Relaxed structures from a DFT study of Mg on W's site at the ⟨100⟩ edge dislocation in W (Im-3m)

They can include metastable forms and reference structures, such as a clean host or a free molecule. Learned potentials proposed many of the starting structures, and made any amorphous part.

The defect in the dipole's cell (MgW587), relaxed in PBEsol with the first 382 atoms held:
588
Lattice="33.445 0 0 0.0809 31.2054 2.2307 0 0 8.9226" pbc="T T T"
W 2.45 0.112 2.232
W 15.821 0.064 2.232
W 5.795 0.27 2.232
W 12.425 0.322 2.232
W 9.115 0.389 2.233
W 24.232 1.835 2.231
W 20.968 1.888 2.232
W 27.504 1.912 2.231
W 30.802 2.045 2.232
W 17.658 2.068 2.232
W 0.664 2.185 2.232
W 3.999 2.333 2.232
W 14.274 2.309 2.232
W 7.396 2.539 2.232
W 10.779 2.627 2.232
W 22.636 4.068 2.231
W 25.859 4.076 2.231
W 19.402 4.161 2.232
W 29.096 4.163 2.231
W 16.137 4.323 2.232
W 32.348 4.284 2.231
W 2.171 4.414 2.232
W 12.809 4.541 2.233
W 5.481 4.56 2.232
W 8.957 4.834 2.232
W 21.084 6.326 2.231
W 24.266 6.288 2.231
W 27.449 6.329 2.231
W 17.896 6.437 2.232
W 30.641 6.422 2.231
W 0.392 6.541 2.232
W 14.69 6.59 2.232
W 3.595 6.667 2.232
W 11.393 6.681 2.233
W 6.807 6.814 2.232
W 22.718 8.534 2.231
W 25.854 8.534 2.232
W 19.59 8.608 2.232
W 28.993 8.598 2.231
W 16.487 8.743 2.232
W 32.126 8.707 2.232
W 1.792 8.837 2.232
W 13.454 8.913 2.232
W 4.85 8.987 2.232
W 7.802 9.185 2.233
W 10.563 9.183 2.232
W 21.205 10.814 2.231
W 24.3 10.77 2.231
W 27.401 10.803 2.231
W 18.135 10.932 2.232
W 30.495 10.9 2.231
W 0.12 11.032 2.232
W 15.109 11.109 2.232
W 3.159 11.185 2.232
W 12.132 11.34 2.232
W 6.156 11.366 2.233
W 9.147 11.52 2.232
W 31.969 13.237 2.232
W 16.683 13.304 2.232
W 1.557 13.392 2.232
W 13.679 13.516 2.232
W 4.576 13.559 2.232
W 7.603 13.698 2.233
W 10.657 13.694 2.232
W 33.437 15.603 2.232
W 15.21 15.702 2.232
W 3.022 15.76 2.233
W 6.063 15.893 2.233
W 9.124 15.944 2.233
W 12.184 15.875 2.233
W 1.46 17.969 2.232
W 4.512 18.101 2.233
W 13.72 18.072 2.232
W 7.584 18.179 2.233
W 10.661 18.172 2.233
W 2.935 20.306 2.233
W 6.028 20.403 2.233
W 9.13 20.437 2.233
W 12.224 20.392 2.233
W 4.436 22.608 2.233
W 7.576 22.673 2.232
W 10.712 22.672 2.233
W 2.789 24.784 2.233
W 5.981 24.877 2.233
W 9.164 24.918 2.233
W 12.345 24.88 2.233
W 1.082 26.922 2.233
W 4.334 27.044 2.233
W 14.027 27.045 2.232
W 7.571 27.131 2.233
W 10.794 27.138 2.233
W 32.765 29.021 2.232
W 15.771 29.138 2.232
W 2.628 29.161 2.232
W 5.926 29.295 2.233
W 12.462 29.318 2.232
W 9.198 29.371 2.233
W 17.608 31.142 2.232
W 30.98 31.095 2.232
W 0.782 0.036 4.463
W 4.119 0.189 4.463
W 14.101 0.205 4.463
W 7.46 0.346 4.463
W 10.766 0.388 4.463
W 22.601 1.844 4.462
W 25.863 1.861 4.462
W 19.317 1.969 4.462
W 29.15 1.976 4.462
W 32.454 2.115 4.462
W 15.971 2.182 4.463
W 2.324 2.257 4.463
W 5.684 2.424 4.463
W 12.457 2.529 4.462
W 9.075 2.605 4.463
W 21.022 4.102 4.462
W 24.245 4.059 4.462
W 27.475 4.113 4.462
W 17.77 4.238 4.462
W 30.719 4.221 4.462
W 0.532 4.348 4.462
W 14.488 4.428 4.463
W 3.808 4.481 4.462
W 7.179 4.674 4.463
W 10.594 4.912 4.462
W 22.674 6.297 4.462
W 25.855 6.3 4.462
W 19.489 6.374 4.462
W 29.042 6.37 4.462
W 16.29 6.512 4.463
W 32.237 6.48 4.462
W 1.988 6.603 4.462
W 5.187 6.731 4.463
W 13.061 6.655 4.463
W 8.479 6.904 4.462
W 24.284 8.525 4.462
W 21.151 8.563 4.462
W 27.423 8.559 4.462
W 30.56 8.65 4.462
W 18.032 8.67 4.462
W 0.24 8.77 4.463
W 14.951 8.826 4.463
W 3.329 8.908 4.463
W 11.968 9.009 4.462
W 6.335 9.067 4.464
W 9.197 9.36 4.463
W 22.75 10.782 4.462
W 25.85 10.777 4.462
W 28.95 10.845 4.462
W 19.666 10.865 4.462
W 16.614 11.014 4.463
W 32.033 10.962 4.462
W 1.644 11.107 4.463
W 13.614 11.212 4.463
W 4.661 11.273 4.463
W 7.637 11.475 4.463
W 10.658 11.481 4.463
W 0.043 13.313 4.463
W 15.179 13.408 4.463
W 3.068 13.475 4.463
W 6.085 13.639 4.463
W 12.176 13.619 4.463
W 9.13 13.722 4.463
W 1.507 15.683 4.463
W 4.54 15.831 4.463
W 13.7 15.797 4.463
W 7.59 15.933 4.464
W 10.656 15.926 4.463
W 2.984 18.04 4.463
W 12.194 18.133 4.463
W 6.046 18.15 4.464
W 9.123 18.187 4.464
W 4.48 20.361 4.463
W 7.579 20.429 4.463
W 10.68 20.424 4.464
W 2.869 22.557 4.463
W 6.007 22.647 4.463
W 12.279 22.643 4.463
W 9.146 22.681 4.463
W 4.387 24.836 4.464
W 7.574 24.906 4.463
W 10.756 24.91 4.463
W 2.711 26.986 4.463
W 5.955 27.093 4.463
W 9.185 27.148 4.463
W 12.408 27.104 4.463
W 0.975 29.091 4.463
W 4.28 29.231 4.463
W 14.113 29.237 4.463
W 7.566 29.345 4.463
W 10.829 29.363 4.463
W 32.647 31.17 4.463
W 2.45 0.112 6.693
W 15.821 0.064 6.694
W 5.795 0.27 6.694
W 12.425 0.322 6.694
W 9.115 0.389 6.694
W 24.232 1.835 6.693
W 20.968 1.888 6.693
W 27.504 1.912 6.693
W 30.802 2.045 6.693
W 17.658 2.068 6.693
W 0.664 2.185 6.693
W 3.999 2.333 6.693
W 14.274 2.309 6.694
W 7.396 2.539 6.694
W 10.779 2.627 6.694
W 22.636 4.068 6.693
W 25.859 4.076 6.693
W 19.402 4.161 6.693
W 29.096 4.163 6.693
W 16.137 4.323 6.693
W 32.348 4.284 6.693
W 2.171 4.414 6.693
W 12.809 4.541 6.694
W 5.481 4.56 6.694
W 8.957 4.834 6.694
W 21.084 6.326 6.693
W 24.266 6.288 6.693
W 27.449 6.329 6.693
W 17.896 6.437 6.693
W 30.641 6.422 6.693
W 0.392 6.541 6.693
W 14.69 6.59 6.693
W 3.595 6.667 6.693
W 11.393 6.681 6.694
W 6.807 6.814 6.693
W 22.718 8.534 6.693
W 25.854 8.534 6.693
W 19.59 8.608 6.693
W 28.993 8.598 6.693
W 16.487 8.743 6.693
W 32.126 8.707 6.693
W 1.792 8.837 6.693
W 13.454 8.913 6.693
W 4.85 8.987 6.694
W 7.802 9.185 6.694
W 10.563 9.183 6.694
W 21.205 10.814 6.693
W 24.3 10.77 6.692
W 27.401 10.803 6.693
W 18.135 10.932 6.693
W 30.495 10.9 6.693
W 0.12 11.032 6.693
W 15.109 11.109 6.693
W 3.159 11.185 6.693
W 12.132 11.34 6.693
W 6.156 11.366 6.694
W 9.147 11.52 6.694
W 31.969 13.237 6.693
W 16.683 13.304 6.693
W 1.557 13.392 6.693
W 13.679 13.516 6.694
W 4.576 13.559 6.694
W 7.603 13.698 6.694
W 10.657 13.694 6.694
W 33.437 15.603 6.694
W 15.21 15.702 6.693
W 3.022 15.76 6.694
W 6.063 15.893 6.694
W 9.124 15.944 6.694
W 12.184 15.875 6.694
W 1.46 17.969 6.694
W 4.512 18.101 6.694
W 13.72 18.072 6.694
W 7.584 18.179 6.694
W 10.661 18.172 6.694
W 2.935 20.306 6.694
W 6.028 20.403 6.694
W 9.13 20.437 6.694
W 12.224 20.392 6.694
W 4.436 22.608 6.694
W 7.576 22.673 6.694
W 10.712 22.672 6.694
W 2.789 24.784 6.694
W 5.981 24.877 6.694
W 9.164 24.918 6.694
W 12.345 24.88 6.694
W 1.082 26.922 6.694
W 4.334 27.044 6.694
W 14.027 27.045 6.694
W 7.571 27.131 6.694
W 10.794 27.138 6.694
W 32.765 29.021 6.693
W 15.771 29.138 6.694
W 2.628 29.161 6.694
W 5.926 29.295 6.694
W 12.462 29.318 6.694
W 9.198 29.371 6.694
W 17.608 31.142 6.693
W 30.98 31.095 6.693
W 0.782 0.036 8.924
W 4.119 0.189 8.924
W 14.101 0.205 8.925
W 7.46 0.346 8.925
W 10.766 0.388 8.925
W 22.601 1.844 8.924
W 25.863 1.861 8.924
W 19.317 1.969 8.924
W 29.15 1.976 8.924
W 32.454 2.115 8.924
W 15.971 2.182 8.924
W 2.324 2.257 8.924
W 5.684 2.424 8.925
W 12.457 2.529 8.924
W 9.075 2.605 8.925
W 21.022 4.102 8.924
W 24.245 4.059 8.924
W 27.475 4.113 8.924
W 17.77 4.238 8.924
W 30.719 4.221 8.924
W 0.532 4.348 8.924
W 14.488 4.428 8.925
W 3.808 4.481 8.924
W 7.179 4.674 8.924
W 10.594 4.912 8.924
W 22.674 6.297 8.924
W 25.855 6.3 8.924
W 19.489 6.374 8.924
W 29.042 6.37 8.923
W 16.29 6.512 8.924
W 32.237 6.48 8.924
W 1.988 6.603 8.924
W 5.187 6.731 8.925
W 13.061 6.655 8.925
W 8.479 6.904 8.924
W 24.284 8.525 8.924
W 21.151 8.563 8.924
W 27.423 8.559 8.924
W 30.56 8.65 8.924
W 18.032 8.67 8.924
W 0.24 8.77 8.924
W 14.951 8.826 8.924
W 3.329 8.908 8.924
W 11.968 9.009 8.924
W 6.335 9.067 8.925
W 9.196 9.36 8.925
W 22.75 10.782 8.924
W 25.85 10.777 8.924
W 28.95 10.845 8.924
W 19.666 10.865 8.924
W 16.614 11.014 8.925
W 32.033 10.962 8.924
W 1.644 11.107 8.925
W 13.614 11.212 8.924
W 4.661 11.273 8.925
W 7.637 11.475 8.925
W 10.658 11.481 8.925
W 0.043 13.313 8.925
W 15.179 13.408 8.924
W 3.068 13.475 8.924
W 6.085 13.639 8.925
W 12.176 13.619 8.925
W 9.13 13.722 8.925
W 1.507 15.683 8.924
W 4.54 15.831 8.924
W 13.7 15.797 8.924
W 7.59 15.933 8.924
W 10.656 15.926 8.924
W 2.984 18.04 8.924
W 12.194 18.133 8.924
W 6.046 18.15 8.924
W 9.123 18.187 8.924
W 4.48 20.361 8.924
W 7.579 20.429 8.924
W 10.68 20.424 8.924
W 2.869 22.557 8.924
W 6.007 22.647 8.924
W 12.279 22.643 8.924
W 9.146 22.681 8.924
W 4.387 24.836 8.924
W 7.574 24.906 8.924
W 10.756 24.91 8.924
W 2.711 26.986 8.924
W 5.955 27.093 8.924
W 9.185 27.148 8.924
W 12.408 27.104 8.924
W 0.975 29.091 8.924
W 4.28 29.231 8.924
W 14.113 29.237 8.924
W 7.566 29.345 8.924
W 10.829 29.363 8.924
W 32.647 31.17 8.924
W 22.768 13.034 2.231
W 25.846 13.026 2.231
W 19.71 13.134 2.232
W 28.918 13.104 2.232
W 21.245 15.333 2.229
W 24.305 15.258 2.232
W 27.368 15.312 2.229
W 30.409 15.447 2.232
W 18.22 15.507 2.232
W 22.774 17.511 2.233
W 25.825 17.502 2.234
W 28.851 17.649 2.23
W 19.756 17.698 2.229
W 31.87 17.816 2.231
W 16.75 17.905 2.231
W 24.286 19.691 2.208
W 27.274 19.837 2.234
W 21.309 19.874 2.233
W 30.267 20.024 2.23
W 18.328 20.101 2.229
W 33.308 20.176 2.232
W 15.298 20.276 2.232
W 22.903 22.032 2.249
W 28.566 22.221 2.226
W 20.001 22.295 2.227
W 31.631 22.371 2.231
W 1.301 22.5 2.232
W 16.952 22.463 2.232
W 13.842 22.598 2.231
W 26.593 24.388 2.23
W 22.039 24.512 2.217
W 29.822 24.539 2.23
W 18.748 24.615 2.232
W 33.033 24.666 2.232
W 15.537 24.768 2.232
W 24.436 26.379 2.238
W 27.935 26.639 2.232
W 20.628 26.663 2.229
W 31.252 26.791 2.231
W 17.297 26.882 2.232
W 22.645 28.59 2.232
W 26.027 28.663 2.229
W 19.159 28.896 2.231
W 29.427 28.871 2.233
W 24.314 30.82 2.231
W 21.001 30.89 2.232
W 27.632 30.935 2.232
W 25.619 22.001 2.256
W 24.306 13.016 4.462
W 21.235 13.074 4.462
W 27.384 13.057 4.462
W 18.192 13.213 4.462
W 30.446 13.166 4.462
W 22.773 15.278 4.462
W 25.839 15.268 4.462
W 19.729 15.411 4.462
W 28.89 15.374 4.462
W 31.923 15.524 4.463
W 16.716 15.605 4.462
W 24.3 17.485 4.462
W 21.255 17.587 4.462
W 27.345 17.563 4.462
W 30.36 17.735 4.463
W 18.255 17.804 4.462
W 33.386 17.895 4.462
W 15.24 17.996 4.463
W 22.777 19.714 4.462
W 25.792 19.714 4.462
W 28.764 19.937 4.462
W 19.828 20.001 4.462
W 31.782 20.102 4.463
W 1.395 20.245 4.463
W 16.822 20.193 4.462
W 13.766 20.342 4.462
W 24.242 21.82 4.462
W 27.095 22.139 4.461
W 21.472 22.2 4.463
W 30.094 22.3 4.463
W 18.485 22.379 4.462
W 33.184 22.438 4.463
W 15.402 22.537 4.463
W 24.93 24.308 4.463
W 20.373 24.546 4.462
W 28.226 24.474 4.462
W 31.433 24.604 4.463
W 1.19 24.727 4.463
W 17.145 24.694 4.462
W 13.942 24.833 4.462
W 22.795 26.32 4.463
W 26.229 26.532 4.462
W 29.614 26.724 4.462
W 18.951 26.778 4.462
W 32.894 26.858 4.463
W 15.663 26.968 4.463
W 24.346 28.607 4.462
W 20.965 28.686 4.463
W 27.741 28.779 4.462
W 31.102 28.948 4.462
W 17.461 29.023 4.462
W 22.661 30.824 4.462
W 25.968 30.86 4.462
W 19.326 31.003 4.462
W 29.309 31.016 4.462
W 22.768 13.034 6.693
W 25.846 13.026 6.694
W 19.71 13.134 6.692
W 28.918 13.104 6.692
W 21.245 15.334 6.695
W 24.305 15.258 6.692
W 27.368 15.311 6.695
W 30.408 15.447 6.692
W 18.22 15.507 6.692
W 22.775 17.511 6.691
W 25.825 17.502 6.69
W 28.85 17.649 6.694
W 19.756 17.698 6.695
W 31.87 17.816 6.693
W 16.75 17.905 6.693
W 24.287 19.691 6.716
W 27.274 19.837 6.69
W 21.309 19.873 6.692
W 30.267 20.025 6.696
W 18.328 20.101 6.695
W 33.308 20.176 6.693
W 15.298 20.276 6.693
W 22.902 22.03 6.676
W 25.618 22.003 6.667
W 28.566 22.22 6.698
W 20.001 22.295 6.698
W 31.631 22.371 6.694
W 1.301 22.5 6.694
W 16.952 22.463 6.693
W 13.842 22.598 6.694
W 26.592 24.388 6.694
W 22.04 24.511 6.706
W 29.822 24.539 6.695
W 18.748 24.615 6.693
W 33.033 24.666 6.693
W 15.537 24.768 6.693
W 24.436 26.379 6.686
W 27.935 26.639 6.693
W 20.628 26.663 6.694
W 31.252 26.791 6.694
W 17.297 26.882 6.693
W 22.644 28.59 6.693
W 26.026 28.663 6.695
W 19.159 28.896 6.694
W 29.427 28.872 6.692
W 24.314 30.82 6.693
W 21.001 30.89 6.693
W 27.632 30.936 6.692
W 24.307 13.018 8.923
W 21.235 13.073 8.923
W 27.384 13.056 8.923
W 18.192 13.214 8.924
W 30.446 13.167 8.924
W 22.772 15.279 8.923
W 25.84 15.271 8.923
W 19.729 15.409 8.924
W 28.892 15.372 8.923
W 31.925 15.524 8.924
W 16.714 15.606 8.924
W 24.299 17.47 8.923
W 21.259 17.594 8.923
W 27.341 17.566 8.923
W 30.357 17.733 8.924
W 18.257 17.803 8.923
W 33.384 17.896 8.924
W 15.241 17.997 8.924
W 22.776 19.723 8.924
W 25.791 19.714 8.923
W 28.766 19.938 8.923
W 19.827 20.005 8.923
W 31.782 20.103 8.924
W 1.395 20.245 8.925
W 16.822 20.197 8.924
W 13.766 20.342 8.924
Mg 24.246 21.867 8.923
W 27.02 22.136 8.923
W 21.529 22.201 8.925
W 30.074 22.3 8.924
W 18.503 22.382 8.923
W 33.181 22.438 8.924
W 15.406 22.536 8.924
W 24.922 24.357 8.925
W 20.376 24.543 8.923
W 28.231 24.469 8.923
W 31.432 24.602 8.924
W 1.19 24.727 8.924
W 17.145 24.692 8.924
W 13.942 24.833 8.924
W 22.794 26.321 8.924
W 26.232 26.524 8.924
W 29.605 26.723 8.924
W 18.95 26.775 8.923
W 32.893 26.857 8.924
W 15.663 26.967 8.924
W 24.348 28.607 8.923
W 20.966 28.687 8.924
W 27.746 28.784 8.923
W 31.103 28.948 8.924
W 17.461 29.024 8.924
W 22.66 30.825 8.923
W 25.967 30.861 8.923
W 19.326 31.003 8.924
W 29.307 31.015 8.923
